Relaxed structures from a DFT study of interstitial F at the Σ3 (111)[1-10] symmetric tilt grain boundary in fluorite NiSi2

They can include metastable forms and reference structures, such as a clean host or a free molecule. Learned potentials proposed many of the starting structures, and made any amorphous part.

A periodic cell (FNi70Si140), relaxed in r2SCAN with the first 14 atoms held:
211
Lattice="9.5214 -3.2983 0 7.6171 6.5966 0 0 0 32.7343" pbc="T T T"
Si 1.904 0 1.201
Si 5.713 0 1.201
Si 9.521 0 1.201
Si 3.809 3.298 1.201
Si 7.617 3.298 1.201
Si 11.426 3.298 1.201
Si 15.234 3.298 1.201
Si 1.904 0 31.534
Si 5.713 0 31.534
Si 9.521 0 31.534
Si 3.809 3.298 31.534
Si 7.617 3.298 31.534
Si 11.426 3.298 31.534
Si 15.234 3.298 31.534
Ni 3.806 -1.101 2.072
Ni 7.614 -1.1 2.076
Ni 11.423 -1.1 2.077
Ni 5.71 2.199 2.074
Ni 9.518 2.198 2.071
Ni 13.328 2.198 2.077
Ni 7.614 5.498 2.073
Si 9.517 -2.2 2.649
Si 3.806 1.098 2.645
Si 7.613 1.099 2.648
Si 11.421 1.099 2.647
Si 5.71 4.397 2.648
Si 9.517 4.397 2.645
Si 13.326 4.397 2.649
Si 3.789 -1.117 4.3
Si 7.598 -1.116 4.302
Si 11.406 -1.111 4.304
Si 5.691 2.184 4.3
Si 9.499 2.18 4.299
Si 13.314 2.183 4.305
Si 7.6 5.482 4.3
Ni 9.502 -2.216 5.099
Ni 3.787 1.081 5.095
Ni 7.59 1.083 5.096
Ni 11.404 1.089 5.099
Ni 5.699 4.381 5.102
Ni 9.5 4.376 5.093
Ni 13.308 4.38 5.101
Si 1.884 -0.023 5.814
Si 5.688 -0.019 5.822
Si 9.495 -0.015 5.812
Si 13.308 -0.017 5.808
Si 7.599 3.278 5.823
Si 11.402 3.285 5.828
Si 15.212 3.282 5.82
Si 9.492 -2.227 7.399
Si 3.778 1.069 7.396
Si 7.579 1.073 7.399
Si 11.392 1.082 7.4
Si 5.689 4.371 7.403
Si 9.492 4.365 7.396
Si 13.298 4.37 7.404
Ni 9.482 -0.023 8.149
Ni 13.297 -0.026 8.142
Ni 1.877 -0.042 8.156
Ni 5.676 -0.032 8.172
Ni 7.595 3.265 8.179
Ni 11.391 3.28 8.184
Ni 15.203 3.273 8.167
Si 7.583 -1.125 8.934
Si 11.389 -1.131 8.892
Si 5.676 2.171 8.922
Si 13.296 2.167 8.925
Si 7.587 5.469 8.931
Si 3.776 -1.124 8.962
Si 9.494 2.164 8.95
Si 1.863 -0.052 10.497
Si 5.668 -0.033 10.519
Si 9.469 -0.035 10.491
Si 13.282 -0.038 10.481
Si 7.59 3.254 10.521
Si 11.387 3.276 10.528
Si 15.189 3.263 10.509
Ni 11.367 -1.151 11.165
Ni 7.573 -1.133 11.247
Ni 5.664 2.172 11.216
Ni 13.284 2.156 11.222
Ni 7.574 5.459 11.239
Ni 3.766 -1.115 11.297
Ni 9.501 2.143 11.275
Si 9.477 -2.236 12.026
Si 11.413 1.024 12.039
Si 3.755 1.103 12.044
Si 7.557 1.076 12.038
Si 13.291 4.346 12.049
Si 5.66 4.36 12.033
Si 9.477 4.356 12.049
Si 11.315 -1.18 13.53
Si 5.636 2.151 13.641
Si 13.268 2.156 13.646
Si 7.586 5.445 13.64
Si 3.748 -1.153 13.75
Si 7.555 -1.115 13.675
Si 9.485 2.13 13.703
Ni 9.442 -2.266 14.265
Ni 3.717 1.042 14.269
Ni 11.361 1.021 14.267
Ni 7.553 1.079 14.265
Ni 9.459 4.325 14.282
Ni 5.684 4.373 14.278
Ni 13.285 4.366 14.279
Si 1.818 -0.085 15.14
Si 9.419 -0.048 15.139
Si 15.162 3.299 15.149
Si 5.662 -0.025 15.154
Si 7.586 3.223 15.154
Si 11.388 3.242 15.158
F 12.29 -0.608 15.924
Si 5.429 4.216 16.43
Si 13.068 -0.168 17.334
Si 1.938 -0.002 17.561
Si 5.745 0.017 17.563
Si 9.54 0.021 17.562
Si 7.676 3.293 17.594
Si 11.474 3.288 17.562
Si 15.265 3.338 17.587
Ni 9.552 -2.181 18.444
Ni 3.841 1.125 18.442
Ni 11.489 1.09 18.448
Ni 9.571 4.395 18.447
Ni 13.369 4.393 18.446
Ni 7.64 1.126 18.457
Ni 5.882 4.488 18.554
Si 3.859 -1.087 19.022
Si 7.643 -1.067 19.055
Si 11.44 -1.104 19.097
Si 5.735 2.224 19.098
Si 9.583 2.188 19.054
Si 13.377 2.194 19.098
Si 7.747 5.555 19.135
Si 9.546 -2.192 20.693
Si 3.841 1.11 20.687
Si 7.639 1.113 20.693
Si 11.462 1.106 20.693
Si 9.554 4.401 20.69
Si 13.36 4.395 20.683
Si 5.75 4.409 20.76
Ni 3.838 -1.095 21.477
Ni 7.643 -1.093 21.489
Ni 11.45 -1.096 21.496
Ni 5.739 2.202 21.52
Ni 9.553 2.202 21.491
Ni 13.355 2.206 21.519
Ni 7.664 5.514 21.535
Si 1.95 0.01 22.235
Si 5.741 0.001 22.221
Si 9.547 0.008 22.221
Si 3.83 3.3 22.234
Si 7.654 3.301 22.233
Si 11.454 3.308 22.223
Si 15.263 3.312 22.238
Si 3.834 -1.094 23.794
Si 7.641 -1.094 23.8
Si 11.452 -1.093 23.805
Si 5.739 2.203 23.816
Si 9.547 2.203 23.802
Si 13.354 2.207 23.816
Si 7.65 5.508 23.826
Ni 1.939 0.01 24.579
Ni 5.735 0.001 24.567
Ni 9.544 0.004 24.566
Ni 3.83 3.304 24.575
Ni 7.645 3.302 24.576
Ni 11.446 3.307 24.568
Ni 15.259 3.308 24.579
Si 9.547 -2.193 25.338
Si 3.836 1.106 25.34
Si 7.639 1.102 25.334
Si 11.445 1.107 25.334
Si 5.736 4.403 25.334
Si 9.545 4.405 25.339
Si 13.35 4.402 25.337
Si 1.921 0.004 26.923
Si 5.725 0.002 26.916
Si 9.534 0.002 26.915
Si 3.821 3.301 26.92
Si 7.632 3.3 26.921
Si 11.438 3.303 26.918
Si 15.248 3.304 26.922
Ni 9.536 -2.195 27.64
Ni 3.824 1.103 27.643
Ni 7.629 1.1 27.636
Ni 11.436 1.103 27.636
Ni 5.726 4.401 27.636
Ni 9.534 4.401 27.642
Ni 13.341 4.401 27.64
Si 3.819 -1.097 28.438
Si 7.629 -1.098 28.435
Si 11.438 -1.095 28.436
Si 5.726 2.203 28.435
Si 9.531 2.2 28.434
Si 13.341 2.201 28.433
Si 7.628 5.5 28.434
Si 9.523 -2.196 30.089
Si 3.81 1.102 30.091
Si 7.619 1.102 30.087
Si 11.427 1.102 30.087
Si 5.714 4.4 30.089
Si 9.523 4.4 30.09
Si 13.331 4.401 30.09
Ni 3.809 -1.098 30.665
Ni 7.618 -1.097 30.661
Ni 11.426 -1.097 30.662
Ni 5.714 2.201 30.661
Ni 9.522 2.2 30.661
Ni 13.33 2.2 30.66
Ni 7.617 5.499 30.661

A periodic cell (FNi70Si140), relaxed in r2SCAN with the first 14 atoms held:
211
Lattice="9.5214 -3.2983 0 7.6171 6.5966 0 0 0 32.7343" pbc="T T T"
Si 1.904 0 1.201
Si 5.713 0 1.201
Si 9.521 0 1.201
Si 3.809 3.298 1.201
Si 7.617 3.298 1.201
Si 11.426 3.298 1.201
Si 15.234 3.298 1.201
Si 1.904 0 31.534
Si 5.713 0 31.534
Si 9.521 0 31.534
Si 3.809 3.298 31.534
Si 7.617 3.298 31.534
Si 11.426 3.298 31.534
Si 15.234 3.298 31.534
Ni 3.805 -1.097 2.074
Ni 7.615 -1.097 2.075
Ni 11.423 -1.096 2.072
Ni 5.711 2.201 2.071
Ni 9.519 2.201 2.075
Ni 13.328 2.201 2.076
Ni 7.615 5.499 2.075
Si 9.519 -2.195 2.646
Si 3.805 1.103 2.646
Si 7.614 1.103 2.647
Si 11.423 1.103 2.649
Si 5.71 4.4 2.647
Si 13.326 4.401 2.647
Si 9.518 4.401 2.65
Si 3.783 -1.093 4.301
Si 7.595 -1.093 4.303
Si 11.403 -1.091 4.299
Si 5.691 2.205 4.299
Si 9.499 2.206 4.301
Si 13.308 2.208 4.303
Si 7.594 5.503 4.302
Ni 9.5 -2.191 5.096
Ni 3.784 1.108 5.094
Ni 7.593 1.107 5.095
Ni 11.403 1.109 5.098
Ni 5.688 4.403 5.098
Ni 9.495 4.405 5.101
Ni 13.303 4.409 5.099
Si 1.881 0.009 5.818
Si 5.686 0.012 5.817
Si 9.497 0.009 5.814
Si 13.304 0.007 5.818
Si 7.591 3.305 5.819
Si 11.399 3.308 5.819
Si 15.208 3.307 5.808
Si 9.487 -2.187 7.398
Si 3.771 1.111 7.397
Si 7.579 1.108 7.398
Si 11.39 1.113 7.401
Si 5.674 4.405 7.399
Si 9.48 4.409 7.403
Si 13.287 4.412 7.4
Ni 15.193 3.311 8.143
Ni 1.87 0.015 8.167
Ni 5.671 0.016 8.164
Ni 9.486 0.014 8.157
Ni 13.291 0.008 8.166
Ni 7.577 3.304 8.166
Ni 11.382 3.314 8.165
Si 3.77 -1.084 8.938
Si 7.579 -1.086 8.914
Si 11.386 -1.085 8.937
Si 5.673 2.211 8.941
Si 9.482 2.209 8.936
Si 13.29 2.213 8.916
Si 7.576 5.511 8.91
Si 1.861 0.02 10.511
Si 5.66 0.022 10.511
Si 9.475 0.017 10.502
Si 13.278 0.004 10.511
Si 7.566 3.308 10.511
Si 11.373 3.31 10.511
Si 15.185 3.313 10.486
Ni 7.569 -1.083 11.201
Ni 11.369 -1.082 11.249
Ni 9.472 2.207 11.25
Ni 13.281 2.207 11.205
Ni 7.567 5.516 11.196
Ni 3.764 -1.086 11.251
Ni 5.663 2.215 11.257
Si 9.46 -2.183 12.043
Si 3.751 1.122 12.048
Si 7.566 1.106 12.045
Si 11.382 1.116 12.048
Si 5.659 4.424 12.047
Si 9.463 4.414 12.024
Si 13.293 4.405 12.02
Si 7.533 -1.057 13.601
Si 13.228 2.214 13.609
Si 7.553 5.507 13.572
Si 11.308 -1.082 13.704
Si 3.667 -1.031 13.693
Si 9.431 2.217 13.696
Si 5.626 2.259 13.706
Ni 13.144 4.484 14.215
Ni 9.395 -2.208 14.294
Ni 7.535 1.131 14.279
Ni 11.34 1.112 14.28
Ni 3.704 1.165 14.277
Ni 9.407 4.426 14.256
Ni 5.635 4.476 14.301
Si 5.596 0.106 15.129
Si 11.267 3.317 15.125
Si 1.806 0.027 15.173
Si 9.436 0.004 15.168
Si 13.26 0.051 15.173
Si 7.532 3.336 15.172
Si 15.576 3.082 15.498
F 14.116 3.936 15.814
Si 9.582 -0.056 17.584
Si 1.958 -0.047 17.584
Si 5.76 -0.046 17.555
Si 3.87 3.241 17.588
Si 7.663 3.239 17.583
Si 11.469 3.252 17.555
Si 15.424 3.164 17.844
Ni 11.478 1.055 18.45
Ni 9.627 -2.237 18.537
Ni 3.869 1.038 18.462
Ni 7.673 1.036 18.454
Ni 5.776 4.289 18.541
Ni 9.583 4.339 18.46
Ni 13.404 4.334 18.48
Si 3.873 -1.162 19.031
Si 9.575 2.141 19.033
Si 7.686 -1.145 19.063
Si 11.515 -1.135 19.062
Si 5.775 2.103 19.071
Si 13.379 2.129 19.06
Si 7.717 5.414 19.123
Si 3.863 1.056 20.697
Si 7.664 1.051 20.691
Si 11.474 1.059 20.688
Si 9.581 4.346 20.699
Si 13.38 4.355 20.705
Si 9.586 -2.234 20.751
Si 5.764 4.338 20.755
Ni 3.858 -1.144 21.493
Ni 7.665 -1.144 21.505
Ni 11.489 -1.131 21.512
Ni 5.764 2.14 21.521
Ni 9.567 2.151 21.49
Ni 13.376 2.157 21.503
Ni 7.671 5.452 21.519
Si 5.76 -0.051 22.232
Si 1.962 -0.038 22.23
Si 9.572 -0.04 22.226
Si 7.669 3.248 22.234
Si 3.863 3.257 22.236
Si 11.471 3.254 22.221
Si 15.28 3.256 22.232
Si 3.847 -1.134 23.803
Si 7.653 -1.133 23.81
Si 11.469 -1.129 23.814
Si 5.751 2.16 23.819
Si 9.557 2.164 23.801
Si 13.366 2.166 23.809
Si 7.657 5.462 23.818
Ni 1.943 -0.031 24.573
Ni 5.745 -0.039 24.579
Ni 9.556 -0.031 24.57
Ni 3.848 3.268 24.581
Ni 7.654 3.263 24.577
Ni 11.457 3.266 24.567
Ni 15.269 3.265 24.574
Si 9.555 -2.229 25.335
Si 3.842 1.069 25.341
Si 7.648 1.065 25.338
Si 11.458 1.069 25.336
Si 5.748 4.367 25.341
Si 9.554 4.367 25.338
Si 13.36 4.363 25.339
Si 1.925 -0.021 26.92
Si 5.731 -0.024 26.923
Si 9.541 -0.021 26.918
Si 3.829 3.277 26.924
Si 7.638 3.275 26.922
Si 11.444 3.277 26.917
Si 15.253 3.276 26.919
Ni 9.54 -2.219 27.638
Ni 3.827 1.079 27.643
Ni 7.635 1.077 27.64
Ni 11.444 1.08 27.639
Ni 5.733 4.378 27.643
Ni 9.54 4.378 27.64
Ni 13.347 4.374 27.642
Si 3.825 -1.119 28.437
Si 7.633 -1.12 28.435
Si 11.442 -1.118 28.435
Si 5.73 2.179 28.436
Si 9.537 2.179 28.435
Si 13.347 2.178 28.437
Si 7.635 5.479 28.435
Si 9.525 -2.199 30.088
Si 3.812 1.099 30.091
Si 7.62 1.099 30.089
Si 11.428 1.099 30.088
Si 5.716 4.397 30.09
Si 9.525 4.398 30.089
Si 13.333 4.397 30.089
Ni 3.811 -1.099 30.664
Ni 7.619 -1.099 30.662
Ni 11.427 -1.099 30.662
Ni 5.715 2.199 30.663
Ni 9.523 2.199 30.662
Ni 13.331 2.198 30.663
Ni 7.619 5.498 30.662

A periodic cell (FNi70Si140), relaxed in r2SCAN with the first 14 atoms held:
211
Lattice="9.5214 -3.2983 0 7.6171 6.5966 0 0 0 32.7343" pbc="T T T"
Si 1.904 0 1.201
Si 5.713 0 1.201
Si 9.521 0 1.201
Si 3.809 3.298 1.201
Si 7.617 3.298 1.201
Si 11.426 3.298 1.201
Si 15.234 3.298 1.201
Si 1.904 0 31.534
Si 5.713 0 31.534
Si 9.521 0 31.534
Si 3.809 3.298 31.534
Si 7.617 3.298 31.534
Si 11.426 3.298 31.534
Si 15.234 3.298 31.534
Ni 3.808 -1.097 2.074
Ni 7.618 -1.098 2.071
Ni 11.426 -1.098 2.074
Ni 5.713 2.2 2.075
Ni 9.521 2.2 2.074
Ni 13.329 2.201 2.071
Ni 7.617 5.498 2.071
Si 9.522 -2.198 2.646
Si 7.617 1.101 2.648
Si 11.426 1.101 2.647
Si 5.712 4.399 2.646
Si 9.521 4.4 2.647
Si 13.331 4.401 2.646
Si 3.809 1.101 2.651
Si 3.807 -1.102 4.301
Si 7.619 -1.103 4.299
Si 11.426 -1.104 4.302
Si 5.71 2.194 4.302
Si 9.52 2.194 4.301
Si 13.327 2.197 4.299
Si 7.616 5.491 4.299
Ni 9.523 -2.206 5.093
Ni 3.808 1.095 5.103
Ni 7.617 1.095 5.097
Ni 11.426 1.096 5.095
Ni 5.708 4.394 5.093
Ni 9.52 4.394 5.095
Ni 13.332 4.398 5.092
Si 1.905 -0.006 5.82
Si 5.713 -0.003 5.82
Si 9.522 -0.007 5.812
Si 3.807 3.294 5.819
Si 7.614 3.295 5.812
Si 11.427 3.296 5.811
Si 15.234 3.294 5.814
Si 9.523 -2.212 7.398
Si 3.806 1.091 7.407
Si 7.617 1.092 7.4
Si 11.422 1.094 7.399
Si 5.704 4.39 7.398
Si 9.518 4.388 7.399
Si 13.331 4.396 7.397
Ni 11.429 3.297 8.149
Ni 1.904 -0.014 8.167
Ni 5.715 -0.004 8.168
Ni 9.524 -0.015 8.151
Ni 3.802 3.292 8.166
Ni 7.608 3.291 8.151
Ni 15.233 3.291 8.158
Si 3.813 -1.107 8.936
Si 7.621 -1.105 8.925
Si 11.423 -1.112 8.935
Si 5.709 2.195 8.935
Si 9.521 2.191 8.903
Si 13.325 2.193 8.924
Si 7.616 5.485 8.925
Si 1.906 -0.028 10.521
Si 5.723 0.002 10.522
Si 9.523 -0.004 10.514
Si 13.309 -0.005 10.52
Si 7.617 3.281 10.514
Si 11.415 3.289 10.513
Si 15.232 3.288 10.502
Ni 3.813 -1.104 11.234
Ni 7.617 -1.109 11.218
Ni 11.425 -1.12 11.232
Ni 5.7 2.192 11.232
Ni 9.519 2.189 11.157
Ni 13.324 2.19 11.216
Ni 7.614 5.483 11.217
Si 9.519 -2.215 12.006
Si 3.806 1.089 12.035
Si 5.705 4.391 12.006
Si 13.334 4.39 12.007
Si 7.649 1.113 12.061
Si 11.387 1.107 12.06
Si 9.522 4.347 12.061
Si 7.628 -1.104 13.647
Si 13.306 2.19 13.645
Si 7.614 5.461 13.645
Si 3.802 -1.109 13.666
Si 11.428 -1.118 13.664
Si 5.703 2.177 13.665
Ni 9.521 -2.257 14.233
Ni 5.669 4.398 14.233
Ni 13.359 4.405 14.234
Ni 3.804 1.083 14.273
Ni 7.586 1.074 14.303
Ni 11.441 1.065 14.301
Ni 9.521 4.408 14.302
Si 9.515 2.181 14.701
Si 15.23 3.282 15.142
Si 9.515 -0.21 15.184
Si 1.899 0 15.156
Si 5.693 -0.023 15.157
Si 3.816 3.275 15.156
Si 7.445 3.381 15.184
Si 11.588 3.377 15.184
F 9.515 2.182 16.382
Si 9.515 -0.071 17.614
Si 1.895 -0.026 17.575
Si 5.717 -0.018 17.576
Si 3.8 3.288 17.575
Si 7.567 3.309 17.613
Si 11.469 3.306 17.613
Si 15.23 3.281 17.573
Ni 3.804 1.08 18.449
Ni 9.52 -2.247 18.487
Ni 7.604 1.079 18.483
Ni 11.426 1.073 18.483
Ni 5.682 4.39 18.486
Ni 9.521 4.386 18.483
Ni 13.349 4.395 18.488
Si 3.812 -1.111 19.048
Si 11.424 -1.13 19.047
Si 5.697 2.182 19.047
Si 7.627 -1.12 19.064
Si 9.517 2.179 19.079
Si 13.319 2.192 19.063
Si 7.605 5.465 19.064
Si 9.523 -2.22 20.712
Si 3.809 1.087 20.686
Si 7.617 1.087 20.707
Si 11.426 1.088 20.707
Si 5.704 4.39 20.712
Si 9.521 4.386 20.707
Si 13.338 4.391 20.713
Ni 3.81 -1.108 21.5
Ni 7.625 -1.109 21.514
Ni 11.428 -1.114 21.5
Ni 5.709 2.186 21.499
Ni 9.521 2.187 21.51
Ni 13.324 2.193 21.513
Ni 7.615 5.477 21.513
Si 1.904 -0.014 22.222
Si 5.715 -0.011 22.222
Si 9.527 -0.013 22.227
Si 3.807 3.287 22.222
Si 7.613 3.282 22.227
Si 11.424 3.292 22.227
Si 15.234 3.286 22.23
Si 3.809 -1.108 23.804
Si 7.62 -1.108 23.812
Si 11.426 -1.11 23.804
Si 5.711 2.189 23.803
Si 9.521 2.189 23.81
Si 13.327 2.191 23.812
Si 7.616 5.485 23.812
Ni 1.903 -0.01 24.57
Ni 5.712 -0.009 24.57
Ni 9.524 -0.01 24.575
Ni 3.807 3.288 24.57
Ni 7.614 3.286 24.574
Ni 11.422 3.292 24.574
Ni 15.233 3.288 24.576
Si 9.52 -2.209 25.336
Si 3.806 1.09 25.334
Si 7.615 1.088 25.336
Si 11.424 1.091 25.336
Si 5.709 4.387 25.336
Si 9.516 4.389 25.336
Si 13.327 4.389 25.336
Si 1.901 -0.008 26.917
Si 5.71 -0.007 26.917
Si 9.519 -0.008 26.919
Si 3.805 3.291 26.917
Si 7.613 3.29 26.919
Si 11.422 3.292 26.919
Si 15.231 3.291 26.92
Ni 9.519 -2.206 27.639
Ni 3.805 1.092 27.637
Ni 7.614 1.091 27.639
Ni 11.423 1.093 27.639
Ni 5.709 4.39 27.639
Ni 9.517 4.391 27.639
Ni 13.327 4.392 27.639
Si 3.805 -1.106 28.435
Si 7.614 -1.107 28.435
Si 11.423 -1.106 28.434
Si 5.71 2.191 28.434
Si 9.518 2.192 28.435
Si 13.327 2.193 28.435
Si 7.613 5.49 28.435
Si 9.521 -2.197 30.087
Si 3.809 1.101 30.087
Si 7.617 1.101 30.087
Si 11.426 1.101 30.087
Si 5.713 4.399 30.087
Si 9.521 4.4 30.088
Si 13.33 4.4 30.087
Ni 3.808 -1.098 30.662
Ni 7.617 -1.098 30.661
Ni 11.426 -1.098 30.662
Ni 5.713 2.2 30.662
Ni 9.522 2.201 30.662
Ni 13.33 2.2 30.661
Ni 7.617 5.499 30.662

A periodic cell (FNi70Si140), relaxed in r2SCAN with the first 14 atoms held:
211
Lattice="9.5214 -3.2983 0 7.6171 6.5966 0 0 0 32.7343" pbc="T T T"
Si 1.904 0 1.201
Si 5.713 0 1.201
Si 9.521 0 1.201
Si 3.809 3.298 1.201
Si 7.617 3.298 1.201
Si 11.426 3.298 1.201
Si 15.234 3.298 1.201
Si 1.904 0 31.534
Si 5.713 0 31.534
Si 9.521 0 31.534
Si 3.809 3.298 31.534
Si 7.617 3.298 31.534
Si 11.426 3.298 31.534
Si 15.234 3.298 31.534
Ni 3.81 -1.098 2.08
Ni 7.617 -1.098 2.082
Ni 11.426 -1.098 2.08
Ni 5.713 2.201 2.079
Ni 9.52 2.2 2.081
Ni 13.33 2.2 2.08
Ni 7.617 5.5 2.082
Si 9.522 -2.195 2.659
Si 3.809 1.101 2.655
Si 7.617 1.101 2.658
Si 11.426 1.102 2.656
Si 5.714 4.4 2.656
Si 9.522 4.4 2.654
Si 13.331 4.399 2.658
Si 3.81 -1.106 4.31
Si 7.616 -1.106 4.311
Si 11.425 -1.104 4.31
Si 5.712 2.193 4.309
Si 9.518 2.192 4.311
Si 13.329 2.193 4.309
Si 7.617 5.495 4.311
Ni 9.522 -2.201 5.117
Ni 3.809 1.094 5.108
Ni 7.613 1.092 5.115
Ni 11.424 1.095 5.11
Ni 5.714 4.393 5.108
Ni 9.522 4.393 5.106
Ni 13.331 4.39 5.115
Si 1.905 -0.006 5.831
Si 5.709 -0.008 5.836
Si 9.52 -0.002 5.837
Si 3.808 3.293 5.826
Si 7.618 3.293 5.83
Si 11.424 3.293 5.833
Si 15.236 3.292 5.835
Si 9.522 -2.202 7.42
Si 3.806 1.089 7.412
Si 7.608 1.087 7.419
Si 11.422 1.093 7.414
Si 5.714 4.388 7.412
Si 9.521 4.388 7.411
Si 13.332 4.383 7.419
Ni 1.905 -0.01 8.179
Ni 5.702 -0.017 8.191
Ni 9.518 0.003 8.192
Ni 3.808 3.29 8.172
Ni 7.62 3.287 8.177
Ni 11.425 3.29 8.184
Ni 15.242 3.284 8.188
Si 7.617 -1.11 8.945
Si 11.426 -1.108 8.937
Si 5.713 2.189 8.935
Si 13.332 2.189 8.941
Si 3.8 -1.114 8.965
Si 9.523 2.2 8.965
Si 7.626 5.482 8.956
Si 1.903 -0.014 10.525
Si 5.702 -0.025 10.535
Si 9.516 0 10.536
Si 3.807 3.286 10.515
Si 7.618 3.283 10.523
Si 11.425 3.285 10.532
Si 15.243 3.28 10.531
Ni 7.616 -1.118 11.249
Ni 11.42 -1.11 11.238
Ni 5.712 2.182 11.235
Ni 13.334 2.185 11.247
Ni 3.787 -1.126 11.288
Ni 9.52 2.208 11.288
Ni 7.633 5.472 11.27
Si 9.521 -2.213 12.044
Si 3.803 1.089 12.036
Si 7.614 1.082 12.042
Si 11.43 1.09 12.046
Si 5.714 4.38 12.043
Si 9.518 4.385 12.122
Si 13.331 4.38 12.053
Si 3.809 -1.113 13.73
Si 7.614 -1.132 13.696
Si 11.425 -1.096 13.656
Si 5.699 2.173 13.654
Si 9.512 2.169 13.731
Si 13.334 2.172 13.684
Si 7.61 5.481 13.692
Ni 9.521 -2.215 14.276
Ni 3.818 1.1 14.267
Ni 7.603 1.055 14.27
Ni 11.427 1.073 14.279
Ni 5.707 4.38 14.277
Ni 13.334 4.373 14.282
Ni 9.516 4.377 14.373
Si 5.716 -0.013 15.167
Si 9.518 -0.031 15.167
Si 1.92 0.156 15.153
Si 7.48 3.182 15.152
Si 11.502 3.23 15.156
Si 3.809 3.282 15.169
Si 15.226 3.285 15.166
F 9.181 4.606 16.367
Si 5.716 -0.013 17.569
Si 9.519 -0.031 17.569
Si 1.92 0.155 17.582
Si 7.481 3.182 17.584
Si 11.502 3.23 17.58
Si 3.81 3.282 17.567
Si 15.227 3.285 17.569
Ni 9.517 4.377 18.363
Ni 9.522 -2.215 18.46
Ni 3.819 1.1 18.469
Ni 7.604 1.055 18.466
Ni 11.428 1.073 18.458
Ni 5.708 4.38 18.46
Ni 13.335 4.374 18.453
Si 3.81 -1.113 19.006
Si 7.615 -1.132 19.039
Si 9.513 2.169 19.005
Si 7.611 5.481 19.042
Si 11.426 -1.095 19.079
Si 5.7 2.173 19.081
Si 13.335 2.172 19.051
Si 9.52 4.386 20.613
Si 9.523 -2.212 20.691
Si 3.805 1.089 20.699
Si 7.615 1.082 20.694
Si 11.431 1.09 20.69
Si 5.716 4.381 20.693
Si 13.333 4.381 20.683
Ni 3.789 -1.125 21.448
Ni 9.522 2.209 21.447
Ni 7.618 -1.117 21.486
Ni 11.423 -1.109 21.498
Ni 5.714 2.183 21.5
Ni 13.335 2.186 21.488
Ni 7.635 5.473 21.465
Si 1.905 -0.013 22.211
Si 5.704 -0.024 22.2
Si 9.518 0.001 22.2
Si 3.809 3.287 22.22
Si 7.62 3.284 22.212
Si 11.427 3.286 22.203
Si 15.245 3.281 22.204
Si 3.8 -1.115 23.77
Si 7.617 -1.111 23.791
Si 11.426 -1.108 23.799
Si 5.713 2.188 23.8
Si 9.522 2.199 23.77
Si 13.332 2.188 23.794
Si 7.626 5.481 23.78
Ni 5.702 -0.018 24.544
Ni 9.518 0.002 24.543
Ni 15.242 3.284 24.547
Ni 1.905 -0.011 24.557
Ni 3.808 3.289 24.564
Ni 7.619 3.287 24.559
Ni 11.425 3.289 24.551
Si 9.521 -2.202 25.315
Si 3.806 1.088 25.323
Si 7.608 1.087 25.317
Si 11.422 1.093 25.322
Si 5.714 4.387 25.324
Si 9.521 4.387 25.324
Si 13.331 4.383 25.317
Si 1.903 -0.008 26.905
Si 5.707 -0.01 26.9
Si 9.518 -0.004 26.899
Si 3.806 3.291 26.91
Si 7.615 3.291 26.906
Si 11.422 3.291 26.903
Si 15.233 3.29 26.901
Ni 9.519 -2.203 27.619
Ni 3.807 1.092 27.628
Ni 7.611 1.09 27.621
Ni 11.422 1.093 27.626
Ni 5.712 4.391 27.628
Ni 9.52 4.39 27.63
Ni 13.329 4.388 27.621
Si 3.808 -1.108 28.425
Si 7.614 -1.107 28.424
Si 11.423 -1.106 28.425
Si 5.71 2.192 28.426
Si 9.516 2.19 28.425
Si 13.327 2.192 28.426
Si 7.615 5.493 28.424
Si 9.521 -2.196 30.077
Si 3.808 1.1 30.081
Si 7.616 1.1 30.078
Si 11.425 1.101 30.08
Si 5.713 4.4 30.08
Si 9.522 4.399 30.082
Si 13.33 4.398 30.078
Ni 3.81 -1.099 30.655
Ni 7.617 -1.098 30.654
Ni 11.425 -1.098 30.654
Ni 5.713 2.2 30.655
Ni 9.52 2.2 30.654
Ni 13.329 2.2 30.655
Ni 7.617 5.5 30.654
